First-principles data

## HfCo6Ge6 [P6/mmm], r2SCAN structure
HSE06 results
product of bulk resistivity and electron mean free path for current along a, with constant mean free path: 31.7 ×10⁻¹⁶ Ω m²
product of bulk resistivity and electron mean free path for current along c, with constant mean free path: 8.42 ×10⁻¹⁶ Ω m²
ratio λ/⟨σ⟩ of mean free path to direction-averaged conductivity (constant λ): 16.5 ×10⁻¹⁶ Ω m²

## atomic O on the Al/Sc-terminated Al3Sc(111) surface, 1.1 O atoms/nm², most stable site
rev-vdW-DF2 results
maximum displacement of the host atoms: 0.12 Å
elastic energy of the host crystal: 0.13 eV

## amorphous indium-gallium oxide (1:5 In:Ga), O atom (bonded to 3 Ga at 1.81 to 1.97 Å), defect-free, quenched sample 1
HSE06 on r2SCAN geometries results
remark: such values missed their lab check; a learned potential made the glass
¹⁷O quadrupole coupling constant (C_Q): 5.65 MHz

## dissociative electron ionisation of an isolated SbH$_{2}$(SiH$_{3}$) molecule into SbH$_{2}$⁺, neutral SiH$_{3}$ and 2 outgoing electrons
PBE0-D3(BJ)//ωB97X-D3(BJ) results
remark: not checked against measurements
0 K thermochemical threshold energy: 11.17 eV

## gas-phase dissociation NiF(dmap)⁺ → Ni(dmap)⁺ + F, dmap: 1-dimethylamino-2-propoxo
ωB97M-V//ωB97X-D3(BJ) results
remark: not checked against measurements
0 K dissociation energy: 3.25 eV

## gaseous SnCl2I2, name: dichlorodiiodotin
ωB97M-V without VV10//ωB97X-D3(BJ) results
permanent dipole moment (PDM): 1.43 D

## bare Ge(100), with buckled dimers (p(2×2)), reaction GeH4 → GeH3* + H*, 1.28 nm² cell, gas at 10 Pa
transition-state theory on rev-vdW-DF2//r2SCAN+rVV10 results
remark: this method missed its lab check on sticking probabilities; a lower path may exist
E$_{a}$(from adsorbed state, 250 °C) in the Arrhenius rate law: 0.54 eV
log10 of the surface reaction rate constant relative to the adsorbed state, k in s⁻¹, T = 250 °C: 7.0
decadic logarithm of the reverse reaction rate constant, k in s⁻¹, at 250 °C: -0.9
log10(r$_{fwd}$ / s⁻¹) per site at 250 °C, reverse reaction neglected: -1.2

## rock-salt MgO, Mg monovacancy, in its lowest form at each charge
DD-r2SCAN results
remark: not checked against measurements
V$_{rel}$ (q = 0): 2.7 Å3

## free-standing ($\bar{1}$11) slab of monoclinic (P21/c) ZrO$_{2}$ with 5 cation layers, with 3 H2O taken up on each face per 44 Å² cell
r2SCAN on r2SCAN+rVV10 geometries results
remark: not checked against measurements
energy above the monoclinic bulk (space group P21/c), with H$_{2}$O referenced to the free molecule at 0 K: -38.8 meV per cation

## electron-induced loss of a singly charged iodine cation from gas-phase SiFClI$_{2}$ leaving neutral SiFClI and 2 free electrons
ωB97M-V//ωB97X-D3(BJ) results
remark: not checked against measurements
0 K thermochemical threshold energy: 13.39 eV

## gaseous RhH⁻, doublet, anion of: rhodium monohydride
ωB97X-D3(BJ) results
net atomic charge of rhodium in the Hirshfeld scheme: -0.78 e
net atomic charge of hydrogen in the Hirshfeld scheme: -0.22 e
Rh Hirshfeld spin population: 1.00
H Hirshfeld spin population: 0.00

## hexagonal Ti$_{5}$Si$_{3}$ [P6$_{3}$/mcm], $\mathrm{Ag_{i}}$ diffusion
r2SCAN results
remark: not checked against measurements
migration energy along [001]: 0.17 eV
migration energy for three-dimensional diffusion: 3.25 eV
dissolution energy of Ag at the rate-limiting saddle point (reference: bulk silver): 2.75 eV
energy cost of the true interstitial over the most stable form, where it replaces a host atom on its site: 0.08 eV
interstitial migration energy E$_{m}$ along a path that never takes a substitutional site: 0.09 eV

## a-SiO$_{2}$ with a surface OH coverage of 4.1 per nm², reaction O-H* + SiMe3(NEt2) → O-SiMe3* + HNEt2 (SiMe3(NEt2) = (diethylamino)trimethylsilane), 1.45 nm² cell, gas at 10 Pa
transition-state theory on rev-vdW-DF2//r2SCAN+rVV10 results
remark: this method missed its lab check on sticking probabilities; one patch of a glass that a learned potential made; the adsorbed and transition states count from slightly different forms of the surface; the reference surface relaxed to a lower form; the slab has a lower form
log10 of the net rate per site in s⁻¹ at 150 °C, for this reaction in the absence of competing ones: 2.2
log10 of the net rate per site in s⁻¹ at 250 °C, for this reaction in the absence of competing ones: 1.2
log10 of the net rate per site in s⁻¹ at 350 °C, for this reaction in the absence of competing ones: 0.5
log10 of the net rate per site in s⁻¹ at 450 °C, for this reaction in the absence of competing ones: 0.0

## Si$_{22}$C$_{22}$O$_{33}$H$_{66}$ supercell representing low-k OSG (SiCOH) with one terminal methyl per Si, reaction Si-O + HBr → Si-Br + H-O of one molecule with one Si-O bond, at one 1.63 Å bond picked as typical, with the attacked Si bonded to 3 O and 1 C, and the leaving O to 2 Si at an angle of 130° to the bond
PBE0-D3(BJ) on r2SCAN+rVV10 geometries results
remark: the glass is a bond-switching model
theoretical E$_{LUMO}$ − E$_{HOMO}$ at Γ for the starting cell without the molecule: 7.65 eV
theoretical cell bandgap at the Γ point with the molecule adjacent, prior to reaction: 7.64 eV
theoretical Γ-point band gap of the cell at the transition state: 6.90 eV
theoretical Γ-point band gap of the product supercell: 7.64 eV

## MoHCp(CO)2 adsorbed on Mo(110)
rev-vdW-DF2 results
remark: this method missed its lab check; some starts fell apart, so it may be short-lived
formation energy taking Mo(s), CH$_{4}$(g), H$_{2}$O(g) and H$_{2}$(g) as the reference states: 4.52 eV

## the gas-phase ion-pair formation e⁻ + WOCl4(C2H4) → WOCl3(C2H4)⁺ + Cl⁻ + e⁻
B2GP-PLYP-D3(BJ)//ωB97X-D3(BJ) results
remark: not checked against measurements
0 K thermochemical threshold energy: 7.05 eV